Simulation summary

Crystal & Space group & System & Method & Remark & Result \\
\hline
α-GaN & - & magnesium-manganese pair ($\mathrm{Mg_{Ga}}$–$\mathrm{Mn_{Ga}}$), charge 0, spin 3/2, about Cs symmetry, nucleus: Ga with 4 N at 1.94 to 1.95 Å, 3.22 Å from the atom with the most spin, mean of 2 alike & HSE06 & the isotropic part lacks core polarization & principal value of A(⁶⁹Ga) closest to zero 16.7 MHz; ⁶⁹Ga principal hyperfine coupling constant (second largest in magnitude) 17.9 MHz; largest-magnitude principal value of the ⁶⁹Ga hyperfine tensor 22.1 MHz \\
CH$_{2}$CH$_{2}$OH* on Rh(111) with C5H5 preadsorbed at 1.9 nm⁻² & - & supercell area of 1.57 nm² & RPBE//rev-vdW-DF2 & the same calculation in rev-vdW-DF2 missed its lab check on clean surfaces & ΔE$_{f}$ (vs. CH$_{4}$(g), H$_{2}$O(g), H$_{2}$(g)) 2.93 eV \\
HCOOH(a) → COOH(a) + H(a) on the Ru(0001) surface with a preadsorbed chlorine density of 5.9 atoms/nm² & - & supercell area of 1.02 nm² & optB88-vdW//rev-vdW-DF2 & the same calculation in rev-vdW-DF2 missed its lab check on clean surfaces' barriers; any barrier to entering the layer is left out & transition-state energy referenced to the vapour-phase reactant -0.15 eV \\
SiH3(NiPr2) adsorbed on fluorinated bixbyite In2O3(111), with 3.4 bridging F per nm² & - & coverage 0.56 per nm², intact & RPBE-D3//r²SCAN+rVV10 & not checked against measurements; at best metastable, as a reacted form is lower in r2SCAN+rVV10; a bond of the surface opens & E$_{ads}$ (negative for stable adsorption) -0.67 eV \\
aluminum substituting for hafnium near the interface of amorphous HfO$_{2}$ on amorphous Al$_{2}$O$_{3}$ & - & 5.5 Å from interface 2 in a-HfO$_{2}$, coordinated by 6 O & HSE06 & one site in one model; involves a charge at which the stack's own anions bond to each other; this method missed its lab check; includes rebonding & mass-weighted atomic displacement on charge capture or emission, ΔQ (+1/-1) 12.1 amu^½ Å \\
homogeneous gas reaction in which RhCl3 and SiH(CH3)3 swap ligands to yield RhHCl2 and SiCl(CH3)3 & - & - & ωB97X-D3(BJ) & - & newly formed Rh–H bond distance in product 1 1.51 Å; Mayer's bond order for the new rhodium-hydrogen bond in the first-listed product 0.94; Hirshfeld atomic charge of rhodium in product 1 0.44 e; newly formed Si–Cl bond distance in product 2 2.08 Å; Mayer bond order of the new Si-Cl bond in the second product 1.09; Hirshfeld (stockholder) charge on the second product's Si atom 0.39 e \\
TiO$_{2}$ (anatase, 16 f.u.) with Ti partially replaced by 1 Mg and 1 W & - & most stable arrangement identified, unstressed, Pmm2 (No. 25), ideal anatase frame with a ≤ b & PBEsol on r²SCAN+rVV10 geometries & not checked against measurements & mean Born effective charge Z*$_{aa}$ of W 8.29 e; ⟨Z*$_{bb}$⟩ of W 6.08 e; avg. W Born effective charge (BEC, cc component) 7.47 e; mean Born effective charge Z*$_{aa}$ of O -3.16 e; ⟨Z*$_{bb}$⟩ of O -3.09 e; avg. O Born effective charge (BEC, cc component) -2.71 e \\
amorphous In-Ga-Zn oxide (In:Ga:Zn = 1:4:1) & - & O atom (neighbours Ga at 1.85 Å (which has 4 O), In at 2.06 Å (4 O), Zn at 2.06 Å (4 O); 3.37 Å from the defect) at an O vacancy (charge +2; the missing O was bonded to 1 In, 1 Ga and 1 Zn; nearest metals Ga at 2.0 Å, Zn at 2.3 Å, In at 2.8 Å, Ga at 3.1 Å and Zn at 3.1 Å) & r2SCAN & not checked against measurements; a learned potential made the glass; includes a lasting rearrangement of the glass; without the cell's charged background, about 0.2 eV higher per unit of positive charge; with the core hole its sign may differ & initial-state O 1s core-level binding energy shift relative to the O average in the defect-free film 0.41 eV; initial-state oxygen 1s core-electron binding energy minus that of the same atom without the defect 0.69 eV \\
saddle point for the gas-phase TiHF$_{3}$ + SiH$_{4}$ → TiH$_{2}$F$_{2}$ + SiH$_{3}$F ligand-exchange reaction & - & on the singlet potential energy surface & ωB97X-D3(BJ) & - & absolute value of the imaginary frequency 311 cm-1; r_Ti–Si (extra reactant–reactant bond) 2.91 Å; Mayer bond order of the additional Ti–Si bond between the two reactants 0.25; Σq_Hirshfeld (atoms of reactant 1) -0.05 e \\
clean rutile SnO$_{2}$(110) slab & - & ordered monolayer of the thiol C11H25NS (R-SH → RS* + H*, R = 11-aminoundecyl, H* on a surface anion), molecules packed at 4.66 per nm², 2 to a cell & rev-vdW-DF2 & not checked against measurements; sensitive to the slab's thickness & energy change per molecule on reaction of the gas with the uncoated surface (negative if energy is released) -2.16 eV; areal reaction energy ΔE/A (uncoated surface and gas as reference, ΔE < 0 favorable) -10.1 eV/nm² \\
oxidative attack of Br$_{2}$ on the Zn–S bond of the Zn(OH)(H$_{2}$O)$_{2}$–SH cluster model of ZnS in water & - & 1 M etchant, +3 explicit H2O, multi-step oxidation & ωB97M-V/C-PCM//B3LYP-D4 & this method missed its lab check; the metal has fewer neighbors than in many solids, so may react far more easily than its film; the metal may hold too few waters; ωB97M-V's barriers on metals are below measured ones & free energy of activation ΔG$_{act}$ (25 °C, max. rise from reactants or any prior minimum) 46.5 kJ mol⁻¹; log10 of the pseudo-first-order Eyring rate constant per bond in s⁻¹ at 25 °C and 1 mol/L etchant 4.6 \\
amorphous 2:3:1 indium-gallium-zinc oxide & - & O atom (neighbours Ga at 1.79 Å (which has 4 O), In at 2.06 Å (6 O)), non-defective cell, melt-quench realization 2, spectrum broadened by 1 eV, photon energies calibrated using the experimental ZnO peak & r²SCAN with half a core hole & not checked against measurements; a learned potential made the glass & O K-edge XANES peak height (absolute cross section, peak 1 of 2) 1.07 Mb; peak absorption cross section at the oxygen K edge (2nd peak out of 2) 1.02 Mb \\
reactant complex of the gas-phase ligand exchange Cu(iPr-amd) + TiCl4 → CuCl + Ti(iPr-amd)Cl3 & - & singlet; iPr-amd: N,N'-diisopropylacetamidinate & PW6B95-D3(BJ)//ωB97X-D3(BJ) & not checked against measurements & relative enthalpy at 298 K (vs. separated reactants) -107.4 kJ mol⁻¹ \\
Si$_{2}$H$_{6}$(a) → SiH$_{3}$SiH$_{2}$(a) + H(a) on the Mo(321) surface with a preadsorbed silicon density of 5.4 atoms/nm² & - & supercell area of 1.11 nm² & RPBE//rev-vdW-DF2 & - & transition-state energy referenced to the vapour-phase reactant -1.64 eV \\
La-doped polar orthorhombic HfO$_{2}$ (Pca2₁) with La on 6.25% of cation sites and charge-compensating vacancies on 1.56% of O sites & - & (111) epitaxial film, +3% biaxial strain, alloy modeled by one Hf$_{30}$La$_{2}$O$_{63}$ SQS, polarization reversal of 32 formula units along the lowest path found without constraints & HSE06 on r²SCAN+rVV10 geometries & not checked against measurements; its saddle is one of uniform reversal & polarization switching barrier 31.8 meV per formula unit \\
Si monovacancy near the interface between Si$_{4}$O$_{5}$N$_{2}$ and Si(001) & - & 7.7 Å on the Si side of interface 1, site bonded to 4 Si atoms & HSE06 & one site in one model; one charge is only metastable; a nearby site is lower; a lower state of another sort isn't counted; this method missed its lab check & (+2/+1) charge transition level above the Si VBM -0.18 eV; (+2/+1) charge transition level below the CBM of Si 1.30 eV; thermodynamic charge-state transition energy (+2/+1) measured from the valence band top of amorphous Si$_{4}$O$_{5}$N$_{2}$ 2.34 eV; trap level (+2/+1) below E$_{C}$ of a-Si$_{4}$O$_{5}$N$_{2}$ 3.66 eV \\
cubic AlRu & Pm$\bar{3}$m & C–C interstitial–interstitial complex, CsCl-type structure, 108-site supercell, separation 1.51 Å, 3 shared host neighbours, each C with 2 Al and 4 Ru neighbours & r2SCAN & - & change in relaxation volume upon pair formation -2.4 Å³; maximum host-atom displacement 0.77 Å; net Bader charge of carbon -1.17 e; closest C-Al contact 1.91 Å \\
NH$_{2}$/NH-terminated β-Si$_{3}$N$_{4}$(0001) (6.0 NH$_{2}$ nm⁻², 6.0 NH nm⁻²) & - & band of the bend of CH bonded to two C and Ru (mixed with the C-C stretch of CH bonded to two C and Ru; the highest in wavenumber of 7 such; 2 modes per cell) at the reacting site after the step Ru(chd)(CO)3 → Ru(chd)(CO)2* + CO (chd = 1,3-cyclohexadiene), 1.5 nm² surface cell & r²SCAN+rVV10 & such values missed their lab check in r2SCAN+rVV10; the product may have lower forms & minimum harmonic wavenumber among the band's modes 1419 cm-1; highest harmonic frequency in the band 1452 cm-1 \\
Si(001) 2x1 (rest of the surface covered with Cl) & - & reaction P(SiH3)3(g) → P(SiH3)2* + SiH3* (dissociative adsorption) at the two atoms of one dimer (bare Si and bare Si), cell area 2.36 nm² & r²SCAN+rVV10 & - & ΔE$_{ZPE}$ for the forward barrier from the adsorbed state -0.02 eV; ΔZPE (separated reactants → transition state) 0.07 eV; change in zero-point energy upon adsorption, before any reaction 0.09 eV; ZPE(product) − ZPE(separated reactants) 0.08 eV \\
beta-Ga2O3 & C2/m & Te on O's site, charge +1, spin 1/2, on the O site with 3 Ga at a mean 1.91 Å, about Cs symmetry, nucleus: O with 3 Ga at 1.87 to 1.97 Å, 2.74 Å from the atom with the most spin, mean of 2 alike & DD-PBE0 on HSE06 geometries & this charge is never the stable one & Fermi contact hyperfine coupling a$_{iso}$ of ¹⁷O -52.3 MHz; ¹⁷O anisotropic HFCC A$_{aniso}$ (A∥ = A$_{iso}$ + 2A_aniso) -15.5 MHz; C$_{Q}$(¹⁷O) 4.93 MHz; spin-up minus spin-down electron count in the atom's Voronoi cell 0.099 electrons \\
Y-doped polar orthorhombic Hf$_{0.25}$Zr$_{0.75}$O$_{2}$ (Pca2₁) with Y on 6.25% of cation sites and charge-compensating vacancies on 1.56% of O sites & - & stress-free, one SQS (Zr$_{23}$Hf$_{7}$Y$_{2}$O$_{63}$), homogeneous switching, polar layers become spacers and spacers become polar & HSE06 on r²SCAN+rVV10 geometries & - & computed energy gap (at the transition state) 5.23 eV \\
B diffusion along the Σ19 (116)[1-10] symmetric tilt grain boundary in bcc W & - & - & RPBE & the same calculation in r2SCAN missed its lab check & energy of substitutional B above the most favourable B configuration there 1.01 eV; ΔE(B_i) relative to the most stable B state there 0.00 eV \\
hydroxylated monoclinic HfO2(001), with 7.6 bridging OH per nm² & - & Hf atom (in ClHf; bonded to Cl, and to 4 O of the surface) of the adsorbed product of the step O-H* + (O)2HfCl2* → (O)3HfCl* + HCl (earlier: HfCl4 binds at O-H and loses Cl as HCl, then the grafted group loses Cl as HCl to another O-H), coverage 0.95 per nm² & r²SCAN+rVV10 & the product may have lower forms & internuclear distance of the hafnium-chlorine bond 2.36 Å; minimum Hf–O bond distance to the substrate 1.95 Å; maximum Hf–O bond distance to the substrate 2.07 Å; height relative to the topmost heavy atom of the surface before adsorption 0.9 Å \\
free-standing monolayer 1H-MoS$_{2}$ with a 21.8°, Mo-Mo-bonded 5-7 tilt boundary and one adsorbed Zr atom & - & - & r²SCAN+rVV10 & not checked against measurements; assumes that the spin changes freely; leaving the opening costs more & activation energy for penetration of the sheet from the site where it lands 2.06 eV \\
cubic ZrN & Fm$\bar{3}$m & under [100] uniaxial compressive stress & r2SCAN & not checked against measurements; approximate; only a few wavevectors were tested & critical true stress σ$_{c}$ (phonon instability occurs first) 124.8 GPa; compressive strain (L$_{0}$ − L)/L$_{0}$ at the first loss of stability 12.1 % \\
amorphous Ga-Zn-O with Ga:Zn = 1:2 & - & O atom (bonded to 1 Ga and 2 Zn; 3.33 Å from the defect) at an O vacancy with one H 2.4 Å away (charge -1; as H on metal; the missing O was bonded to 1 Ga and 3 Zn; the metals nearest to the vacant site are Zn at 1.6 Å, Ga at 1.8 Å, Zn at 2.0 Å, Zn at 2.5 Å and Zn at 3.5 Å) & r2SCAN & such values missed their lab check; a learned potential made the glass; metals trap two of the electrons, and in HSE06 such forms are almost never as stable as charge +1 & ¹⁷O C_Q 4.15 MHz; EFG asymmetry parameter η 0.39 \\
trigonal Al$_{3}$Pt$_{2}$ & P$\bar{3}$m1 & suspended 0.97 nm diameter [0001]-oriented nanowire, Al$_{14}$Pt$_{10}$ per period, 24 atoms in total & r2SCAN & this method missed its lab check on elements' work functions & electron work function 4.67 eV \\
elementary step CH$_{2}$CHNCCH$_{2}$* → CH$_{2}$CNCCH$_{2}$* + H* at the Co/Si-terminated (110) surface of CoSi$_{2}$ & - & - & RPBE//rev-vdW-DF2 & the surface itself rearranges & intrinsic activation energy of the surface step, from the adsorbed reactant 0.86 eV \\
pristine AlN(10$\bar{1}$0) & - & ordered monolayer of the carboxylic acid C7HF5O2 (R-COOH → RCOO* + H*, R = pentafluorophenyl, H* on a surface anion), molecules packed at 2.59 per nm², 2 to a cell & BEEF-vdW on rev-vdW-DF2 geometries & not checked against measurements & energy change per molecule on reaction of the gas with the uncoated surface (negative if energy is released) -4.65 eV \\
loss of H⁺ from the neutral complex [As(C$_{2}$H$_{3}$O$_{2}$)(OH)$_{2}$] to give [AsO(C$_{2}$H$_{3}$O$_{2}$)(OH)]⁻ in water & - & ligand, in any protonation state: acetate & DLPNO-CCSD(T)/CBS//B3LYP-D4 plus ωB97M-V/SMD solvation with no outer waters and a literature proton hydration energy & the same calculation in ωB97M-V/SMD missed its lab check; the method's mean absolute error on like measurements is 4.4 log units & pK_a at 25 °C 11.1 \\
the reaction Cu(dmap)* → Cu* + dmap* on Al/Cu-terminated θ-CuAl2(101) & - & dmap: 1-dimethylamino-2-propoxide & rev-vdW-DF2 & - & r(Cu···N) of the scissile bond in the transition structure 2.96 Å; ν$_{imag}$ of the transition state (magnitude, slab frozen) 12 cm-1; net Bader charge of the adsorbate at the transition state -1.94 e; change in forward activation energy on including zero-point energy -0.03 eV \\
gas-phase conversion of WF$_{6}$ to W(CH$_{3}$S)F$_{5}$ via protonolysis by CH$_{3}$SH with release of HF & - & - & transition-state theory with Eckart tunneling on r²SCAN-D4//ωB97X-D3(BJ) & the same calculation in ωB97M-V missed its lab check on rates & log₁₀[k$_{∞}$(100 °C)/(cm³ molec⁻¹ s⁻¹)] -25.5; log₁₀[k$_{∞}$(200 °C)/(cm³ molec⁻¹ s⁻¹)] -23.1; log₁₀[k$_{∞}$(300 °C)/(cm³ molec⁻¹ s⁻¹)] -21.5; log₁₀[k$_{∞}$(400 °C)/(cm³ molec⁻¹ s⁻¹)] -20.4 \\